Calculated properties

## α-cristobalite SiO2(101) at a single-silanol coverage of 4.9 groups/nm², etch step (*O)3SiF + HF(g) → (*O)2SiF2 + *OH (HF breaking the Si-O back bond; biaxially strained by +2%), cell area 1.70 nm²
r2SCAN+rVV10 results
remark: charges from the smooth valence density
total Bader charge Q of the gas-derived atoms in the TS structure: -0.10 e
total Bader charge of the gas-derived atoms in the adsorbed product state: -0.16 e

## hafnium oxide (HfO2) (space group Pca21, #29), Si substituting for Hf next to a Hf vacancy, charge -4, C1 symmetry, local vibrational mode: the 2nd highest of 3, mainly a stretch of O-Si
PBEsol at r2SCAN's lattice results
remark: its lab check passed, but had no case like this
harmonic vibrational frequency: 842 cm-1